DFT results

FeNbO2Se2 (P2/m) / rev-vdW-DF2 / net magnetic moment 0.5 μB/atom
hexagonal La$_2$O$_2$S (P-3m1), neutral H$_{\mathrm{i}}$, 30-atom cell / PBEsol / largest shift of a host atom 0.035 Å